Relaxed structures from a DFT study of Cu on Ga's site at the perfect screw dislocation in GaAs (F-43m)

They can include metastable forms and reference structures, such as a clean host or a free molecule. Learned potentials proposed many of the starting structures, and made any amorphous part.

The defect in the dipole's cell (As288CuGa287, charge -2), relaxed in r2SCAN:
576
Lattice="21.2493 -19.6576 2.0034 20.655 19.6576 -2.0062 0 0 16.0337" pbc="T T T"
Ga 30.106 10.232 -0.968
As 27.775 9.466 -0.753
Ga 13.841 6.897 -0.676
As 13.842 9.346 -0.743
As 25.469 6.177 -0.562
Ga 16.155 10.182 -0.596
Ga 23.126 10.258 -0.565
As 16.15 12.632 -0.557
Ga 25.428 13.558 -0.59
As 18.514 6.121 -0.503
Ga 20.826 6.961 -0.486
As 20.812 9.417 -0.527
As 23.114 12.716 -0.504
Ga 18.455 13.473 -0.471
Ga 18.546 3.668 -0.36
As 18.435 15.926 -0.321
Ga 20.73 16.779 -0.292
Ga 40.715 0.392 0.032
As 20.657 19.229 -0.025
Ga 5.785 0.486 0.112
Ga 14.122 -2.954 0.379
Ga 30.007 0.524 0.357
As 5.686 2.926 0.383
Ga 35.966 3.595 0.444
Ga 28.023 -2.861 0.523
As 33.665 2.721 0.621
Ga 8.002 3.705 0.616
As 11.852 -3.881 0.692
As 8.009 6.169 0.727
As 30.406 -6.935 0.831
Ga 11.81 -6.297 0.773
Ga 31.287 6.949 0.912
As 10.336 9.413 0.976
As 31.29 9.411 0.986
As 9.459 -6.969 1.121
Ga 10.329 6.957 1.058
Ga 32.714 -6.083 1.187
As 28.941 6.249 1.217
Ga 12.665 10.202 1.208
As 12.728 2.787 1.329
Ga 28.957 3.822 1.289
Ga 26.617 10.278 1.295
As 32.61 -3.645 1.379
As 15.02 6.091 1.374
As 17.325 9.378 1.427
As 24.298 9.451 1.423
As 26.616 12.741 1.366
Ga 14.965 13.46 1.43
Ga 7.038 -2.765 1.53
Ga 15.034 3.635 1.52
As 21.995 6.151 1.526
Ga 17.335 6.923 1.477
Ga 24.308 6.993 1.45
Ga 19.637 10.216 1.478
As 19.624 12.671 1.529
Ga 21.931 13.512 1.525
As 4.739 -3.639 1.587
Ga 34.948 -2.969 1.581
As 26.668 2.897 1.576
As 10.711 -0.565 1.659
As 19.716 2.847 1.681
Ga 22.022 3.693 1.666
As 21.897 15.965 1.683
As 34.861 -0.512 1.939
Ga 12.946 0.372 1.916
Ga 26.631 0.422 1.898
As 17.506 -0.455 2.022
As 24.352 -0.404 1.981
Ga 2.276 0.438 2.007
Ga 19.803 0.398 1.968
Ga 37.176 0.35 2.018
As 6.955 -0.329 2.095
As 19.999 -16.813 2.299
Ga 22.3 -15.957 2.31
As 22.196 -3.695 2.28
Ga 17.572 -2.907 2.271
Ga 24.506 -2.85 2.314
As 22.278 -13.503 2.444
As 19.919 -6.992 2.438
Ga 22.231 -6.147 2.438
As 15.269 -3.752 2.401
As 37.156 2.801 2.399
Ga 4.53 3.736 2.405
Ga 17.618 -12.751 2.496
Ga 24.589 -12.662 2.513
As 17.615 -10.29 2.544
As 24.588 -10.207 2.54
Ga 19.929 -9.448 2.49
Ga 15.278 -6.207 2.538
As 15.304 -13.592 2.598
As 26.908 -6.907 2.587
As 29.341 -3.584 2.555
Ga 10.611 -2.911 2.612
Ga 26.9 -9.352 2.669
Ga 29.224 -6.02 2.747
As 9.175 3.018 2.717
Ga 12.964 -9.479 2.762
As 12.967 -7.027 2.774
Ga 32.477 3.63 2.764
As 32.477 6.101 2.844
Ga 30.094 0.595 2.965
Ga 30.112 10.246 3.043
Ga 9.074 0.613 3.065
As 11.524 6.115 3.131
As 33.906 -7.015 3.199
Ga 8.288 -6.099 3.19
Ga 11.524 3.65 3.225
As 30.126 3.015 3.251
Ga 13.843 6.927 3.334
Ga 27.786 7.004 3.278
As 13.831 9.384 3.265
As 27.784 9.463 3.272
As 8.314 -3.627 3.363
Cu 31.549 -2.895 3.369
As 25.471 6.182 3.448
Ga 16.15 10.196 3.413
Ga 23.123 10.25 3.443
As 16.141 12.648 3.448
Ga 25.425 13.548 3.41
As 18.507 6.109 3.504
Ga 20.82 6.954 3.52
As 20.81 9.41 3.479
As 23.113 12.706 3.501
Ga 18.448 13.483 3.54
As 36.2 -3.75 3.57
As 16.222 2.809 3.584
Ga 18.535 3.654 3.649
Ga 25.501 3.723 3.565
Ga 38.494 -2.916 3.698
Ga 3.54 -2.833 3.651
As 23.192 2.882 3.688
As 18.421 15.938 3.687
Ga 20.718 16.787 3.72
As 27.929 -0.337 3.873
As 38.443 -0.461 3.954
As 3.384 -0.394 3.993
As 20.966 -0.427 3.996
Ga 16.268 0.37 3.965
Ga 23.25 0.429 3.965
Ga 40.731 0.395 4.005
As 20.63 19.238 3.998
As 13.938 -0.482 4.067
Ga 33.826 0.343 4.088
Ga 5.65 0.443 4.076
As 23.477 -16.771 4.289
Ga 18.809 -16.01 4.335
As 18.737 -3.729 4.289
Ga 21.041 -2.878 4.257
As 31.659 -0.686 4.317
Ga 18.761 -6.182 4.436
As 25.701 -3.635 4.377
Ga 14.078 -2.926 4.387
Ga 28.035 -2.793 4.378
As 5.708 2.911 4.392
As 18.795 -13.549 4.478
As 25.762 -13.469 4.523
Ga 21.105 -12.701 4.457
As 21.101 -10.244 4.496
Ga 23.417 -9.398 4.527
As 16.451 -7.022 4.527
As 23.41 -6.943 4.466
Ga 25.729 -6.091 4.543
Ga 35.97 3.629 4.467
Ga 14.142 -12.765 4.649
Ga 16.454 -9.478 4.565
Ga 28.076 -12.638 4.692
As 14.144 -10.311 4.716
As 28.082 -10.189 4.693
As 11.744 -3.661 4.678
As 33.677 2.78 4.667
Ga 7.996 3.842 4.675
As 7.988 6.262 4.75
As 30.425 -6.93 4.815
Ga 11.758 -6.147 4.774
Ga 30.406 -9.377 4.919
Ga 31.284 6.934 4.913
As 10.342 9.427 4.98
As 31.287 9.399 4.989
As 9.45 -6.946 5.138
Ga 10.334 6.972 5.062
Ga 32.779 -6.223 5.212
As 32.788 -3.831 5.192
As 28.963 6.16 5.242
Ga 12.672 10.193 5.257
Ga 26.605 10.286 5.3
As 12.722 2.737 5.366
Ga 28.967 3.689 5.355
As 15.015 6.072 5.377
As 17.325 9.373 5.429
As 24.294 9.445 5.432
As 26.6 12.74 5.376
Ga 7.058 -2.808 5.503
Ga 15.032 3.61 5.534
As 21.99 6.152 5.533
Ga 17.331 6.916 5.483
Ga 24.303 6.986 5.46
Ga 19.639 10.215 5.483
As 19.63 12.671 5.53
Ga 14.98 13.447 5.46
Ga 21.94 13.517 5.529
As 4.745 -3.655 5.586
Ga 35.029 -2.996 5.612
As 26.648 2.913 5.588
Ga 9.039 0.56 5.672
As 19.715 2.846 5.685
Ga 22.022 3.696 5.669
As 21.911 15.973 5.682
As 35.128 -0.526 5.941
Ga 19.786 0.396 5.944
Ga 26.762 0.465 5.851
As 17.501 -0.463 5.969
As 6.831 -0.386 6.025
As 24.447 -0.384 5.985
Ga 37.355 0.363 6.025
Ga 12.851 0.332 6.13
Ga 2.268 0.438 6.052
As 20.001 -16.813 6.3
Ga 22.301 -15.961 6.311
As 22.211 -3.683 6.297
Ga 17.562 -2.911 6.265
Ga 24.523 -2.831 6.325
As 22.284 -13.505 6.45
Ga 22.242 -6.139 6.448
As 15.261 -3.761 6.382
As 37.189 2.805 6.397
Ga 4.527 3.734 6.386
Ga 17.625 -12.735 6.507
Ga 24.595 -12.658 6.521
As 24.591 -10.205 6.546
Ga 19.935 -9.438 6.501
As 19.927 -6.982 6.452
Ga 15.275 -6.215 6.533
As 15.315 -13.567 6.619
As 17.622 -10.277 6.558
As 26.908 -6.919 6.589
As 29.246 -3.638 6.554
As 9.17 2.874 6.649
Ga 12.959 -9.484 6.736
Ga 26.912 -9.372 6.668
As 12.957 -7.028 6.721
Ga 29.237 -6.088 6.748
Ga 10.608 -3.013 6.825
Ga 32.436 3.634 6.79
As 31.65 -0.581 6.902
As 32.458 6.104 6.861
Ga 30.106 10.231 7.049
Ga 31.611 -3.022 7.116
As 10.695 -0.587 7.081
As 11.509 6.107 7.133
Ga 8.267 -6.107 7.211
Ga 11.48 3.647 7.2
As 33.92 -7.024 7.27
As 30.126 2.862 7.342
Ga 13.845 6.888 7.342
Ga 27.777 7.015 7.254
As 13.849 9.336 7.273
As 27.776 9.465 7.265
As 8.271 -3.649 7.402
Ga 16.16 10.176 7.423
Ga 25.429 13.557 7.426
As 18.515 6.12 7.512
As 25.47 6.175 7.455
Ga 20.826 6.96 7.53
As 20.814 9.416 7.489
Ga 23.127 10.257 7.451
As 16.16 12.628 7.46
As 23.116 12.715 7.512
Ga 18.464 13.472 7.548
As 36.226 -3.761 7.615
As 16.245 2.814 7.599
Ga 25.493 3.716 7.6
Ga 38.512 -2.914 7.728
Ga 3.557 -2.826 7.651
As 23.182 2.883 7.695
Ga 18.546 3.667 7.656
As 18.446 15.926 7.698
Ga 20.739 16.781 7.726
Ga 33.789 0.307 7.859
Ga 23.239 0.43 7.939
As 38.446 -0.464 8.025
As 3.483 -0.381 8.005
As 20.938 -0.422 7.989
As 27.793 -0.394 7.964
Ga 16.431 0.379 7.968
Ga 40.722 0.397 8.047
As 20.66 19.231 7.99
As 14.187 -0.504 8.055
Ga 5.785 0.486 8.128
As 23.47 -16.767 8.3
Ga 18.827 -15.995 8.343
As 18.722 -3.722 8.295
Ga 21.028 -2.873 8.261
Ga 30.01 0.533 8.329
Ga 18.751 -6.178 8.444
As 25.708 -3.656 8.391
Ga 14.121 -2.954 8.396
As 5.686 2.926 8.399
As 18.806 -13.54 8.484
As 25.764 -13.468 8.535
Ga 21.115 -12.697 8.463
As 21.108 -10.242 8.503
Ga 23.422 -9.4 8.536
As 16.438 -7.015 8.537
As 23.415 -6.946 8.476
Ga 28.037 -2.822 8.46
Ga 35.97 3.6 8.456
Ga 16.444 -9.474 8.575
Ga 25.735 -6.108 8.556
As 33.669 2.726 8.633
Ga 8.002 3.703 8.632
Ga 14.127 -12.751 8.661
Ga 28.072 -12.621 8.736
As 14.123 -10.285 8.725
As 28.08 -10.173 8.72
As 11.851 -3.881 8.709
As 8.009 6.167 8.744
As 30.411 -6.934 8.837
Ga 11.809 -6.297 8.79
Ga 30.417 -9.393 8.936
Ga 31.287 6.951 8.929
As 10.338 9.406 8.992
As 31.289 9.412 9.005
As 9.458 -6.969 9.138
Ga 10.332 6.949 9.074
Ga 32.722 -6.132 9.211
As 28.941 6.249 9.238
Ga 12.671 10.177 9.224
As 32.699 -3.651 9.305
As 12.729 2.785 9.345
Ga 28.959 3.822 9.314
Ga 26.617 10.278 9.312
As 15.022 6.085 9.392
As 17.33 9.372 9.444
As 24.298 9.45 9.439
As 26.616 12.741 9.382
Ga 14.982 13.446 9.449
Ga 7.039 -2.766 9.545
Ga 15.035 3.631 9.537
As 21.995 6.151 9.543
Ga 17.337 6.918 9.494
Ga 24.308 6.992 9.467
Ga 19.64 10.213 9.495
As 19.63 12.668 9.546
Ga 21.936 13.512 9.542
As 4.739 -3.639 9.602
Ga 35.03 -2.936 9.606
As 26.668 2.898 9.597
As 10.711 -0.566 9.676
As 19.715 2.847 9.698
Ga 22.021 3.694 9.683
As 21.903 15.965 9.701
As 34.883 -0.487 9.932
Ga 12.946 0.371 9.933
Ga 26.62 0.423 9.918
As 17.506 -0.454 10.038
As 24.345 -0.401 9.998
Ga 2.279 0.438 10.023
Ga 19.802 0.399 9.985
Ga 37.204 0.363 10.029
As 6.955 -0.33 10.112
As 20.004 -16.808 10.314
Ga 22.304 -15.953 10.326
As 22.201 -3.693 10.297
Ga 17.569 -2.906 10.287
Ga 24.511 -2.843 10.333
As 15.267 -3.752 10.418
As 37.164 2.809 10.412
Ga 4.531 3.734 10.422
As 22.283 -13.499 10.46
Ga 17.62 -12.748 10.511
Ga 24.594 -12.658 10.53
Ga 19.931 -9.446 10.506
As 19.922 -6.989 10.454
Ga 22.235 -6.146 10.454
As 15.307 -13.588 10.614
As 17.617 -10.287 10.56
As 24.595 -10.201 10.557
As 26.916 -6.9 10.611
Ga 15.277 -6.206 10.554
As 29.271 -3.623 10.619
Ga 10.61 -2.912 10.629
Ga 26.911 -9.352 10.687
As 9.175 3.016 10.734
Ga 12.963 -9.478 10.78
As 12.966 -7.027 10.791
Ga 29.254 -6.09 10.788
Ga 32.478 3.626 10.767
Ga 30.033 0.595 10.921
As 32.474 6.097 10.861
Ga 9.074 0.612 11.082
As 11.524 6.111 11.149
Ga 30.111 10.247 11.06
As 33.922 -7.034 11.213
Ga 8.288 -6.099 11.207
Ga 11.524 3.646 11.242
As 30.129 3.004 11.277
Ga 27.784 7.005 11.297
As 13.834 9.375 11.283
As 27.783 9.464 11.29
As 8.313 -3.627 11.379
Ga 31.577 -2.914 11.375
Ga 13.845 6.919 11.351
Ga 16.154 10.188 11.429
Ga 25.426 13.549 11.427
As 18.508 6.108 11.522
As 25.47 6.181 11.467
Ga 20.821 6.953 11.537
As 20.811 9.409 11.497
Ga 23.124 10.25 11.46
As 16.147 12.64 11.467
As 23.115 12.706 11.519
As 36.223 -3.759 11.592
As 16.222 2.808 11.602
Ga 25.498 3.722 11.586
Ga 18.454 13.48 11.556
Ga 38.519 -2.913 11.718
Ga 3.544 -2.833 11.667
As 23.19 2.882 11.706
Ga 18.535 3.653 11.667
As 18.428 15.934 11.708
Ga 20.724 16.786 11.737
As 27.914 -0.343 11.902
As 38.451 -0.46 11.971
As 3.384 -0.394 12.01
As 20.964 -0.427 12.013
Ga 16.268 0.37 11.982
Ga 23.248 0.431 11.988
Ga 40.739 0.396 12.023
As 20.631 19.236 12.017
As 13.937 -0.482 12.084
Ga 33.89 0.35 12.087
Ga 5.65 0.442 12.093
As 23.478 -16.77 12.305
As 18.735 -3.729 12.303
Ga 21.037 -2.878 12.272
Ga 18.817 -16.005 12.35
As 25.698 -3.639 12.399
Ga 14.077 -2.926 12.404
As 31.655 -0.575 12.353
As 5.707 2.91 12.41
As 18.797 -13.546 12.494
As 25.761 -13.471 12.541
Ga 21.108 -12.699 12.474
As 21.103 -10.242 12.512
Ga 23.42 -9.398 12.545
As 16.45 -7.024 12.543
As 23.412 -6.942 12.483
Ga 18.759 -6.183 12.452
Ga 28.017 -2.784 12.48
Ga 35.975 3.621 12.483
Ga 16.453 -9.48 12.582
Ga 25.732 -6.096 12.573
Ga 14.141 -12.769 12.664
Ga 28.075 -12.646 12.71
As 14.142 -10.314 12.732
As 28.078 -10.197 12.715
As 11.743 -3.661 12.695
As 33.674 2.774 12.674
Ga 7.996 3.839 12.692
Ga 11.757 -6.147 12.792
As 7.987 6.258 12.768
Ga 30.406 -9.413 12.946
As 30.414 -6.963 12.861
Ga 31.282 6.932 12.931
As 10.338 9.417 13.006
As 31.286 9.397 13.006
Ga 10.334 6.965 13.082
As 9.449 -6.945 13.156
Ga 32.773 -6.298 13.216
As 32.801 -3.887 13.292
As 28.961 6.158 13.259
Ga 12.667 10.189 13.267
Ga 26.604 10.289 13.317
As 12.721 2.736 13.384
Ga 28.964 3.687 13.378
As 15.014 6.073 13.396
As 17.325 9.372 13.448
As 24.294 9.446 13.449
As 26.6 12.742 13.394
Ga 7.059 -2.807 13.52
Ga 17.331 6.915 13.501
Ga 24.302 6.988 13.478
Ga 19.639 10.214 13.5
As 19.63 12.671 13.549
Ga 14.975 13.444 13.467
Ga 21.94 13.516 13.546
As 4.747 -3.655 13.604
Ga 35.071 -2.974 13.618
As 26.646 2.91 13.608
Ga 15.031 3.61 13.553
As 21.99 6.152 13.551
Ga 9.039 0.56 13.689
As 19.715 2.846 13.703
Ga 22.02 3.697 13.688
As 21.911 15.973 13.701
Ga 26.764 0.464 13.899
As 17.501 -0.463 13.986
As 35.13 -0.521 13.967
As 6.831 -0.386 14.043
As 24.446 -0.386 14.004
Ga 19.786 0.396 13.963
Ga 37.368 0.361 14.045
Ga 12.852 0.332 14.147
Ga 2.268 0.437 14.07
As 20.003 -16.813 14.318
Ga 22.303 -15.962 14.329
As 22.204 -3.686 14.309
Ga 17.561 -2.912 14.281
Ga 24.512 -2.833 14.35
As 15.26 -3.762 14.398
As 37.188 2.801 14.416
Ga 4.526 3.732 14.404
As 22.283 -13.506 14.467
Ga 17.623 -12.74 14.524
Ga 24.594 -12.661 14.54
Ga 19.932 -9.441 14.517
As 19.923 -6.985 14.466
Ga 15.275 -6.216 14.549
Ga 22.237 -6.141 14.465
As 15.311 -13.575 14.635
As 17.619 -10.281 14.574
As 24.588 -10.208 14.565
As 26.903 -6.924 14.615
As 29.231 -3.642 14.612
Ga 26.908 -9.377 14.691
As 12.957 -7.029 14.738
As 9.17 2.874 14.667
Ga 12.958 -9.486 14.753
Ga 29.229 -6.097 14.795
Ga 10.608 -3.012 14.842
Ga 32.426 3.626 14.817
As 31.646 -0.622 14.949
As 32.457 6.097 14.876
As 10.696 -0.587 15.099
Ga 8.267 -6.106 15.228
Ga 31.602 -3.061 15.225
Ga 11.48 3.647 15.218
As 11.508 6.107 15.153
As 33.91 -7.027 15.29
Ga 27.775 7.018 15.27
As 8.271 -3.648 15.42
As 30.122 2.842 15.355
As 36.21 -3.768 15.635
As 16.245 2.815 15.618
Ga 25.492 3.718 15.619
Ga 38.5 -2.919 15.74
Ga 3.557 -2.826 15.669
As 23.182 2.881 15.711
Ga 33.79 0.296 15.905
As 38.438 -0.471 16.049
As 3.483 -0.381 16.023
As 20.938 -0.424 16.006
As 27.799 -0.423 15.988
Ga 16.431 0.379 15.986
Ga 23.241 0.427 15.961
As 14.187 -0.503 16.072
As 23.469 -16.769 16.318
As 18.721 -3.723 16.31
Ga 21.026 -2.874 16.277
Ga 18.827 -15.998 16.361
As 25.689 -3.661 16.397
As 18.803 -13.544 16.501
Ga 21.111 -12.701 16.48
As 21.103 -10.247 16.519
As 23.404 -6.953 16.491
Ga 18.75 -6.179 16.46
As 25.762 -13.471 16.553
Ga 16.443 -9.476 16.592
Ga 23.416 -9.404 16.554
As 16.437 -7.017 16.553
Ga 25.719 -6.11 16.579
Ga 14.126 -12.755 16.678
As 14.122 -10.288 16.741
As 28.076 -10.178 16.741
Ga 28.07 -12.622 16.753
Ga 30.408 -9.386 16.956
